First-principles data

- monoclinic HfO2 in P21/c, Al on Hf's site next to W on Hf's site, charge 0, spin 1/2, about C1 symmetry, nucleus: W with 7 O at 1.93 to 2.20 Å, part of the defect and with the most spin: PBEsol on HSE06 geometries Voronoi spin population of the atom 0.669 electrons
- Si, Al_Si–Au_Si pair, charge 0, spin 1, about C3v symmetry, nucleus: Si with 4 Si at 2.35 to 2.36 Å, 5.94 Å from the atom with the most spin, mean of 6 alike: PBEsol on HSE06 geometries (remark: the ground state is unsure) Voronoi spin population of the atom 0.030 electrons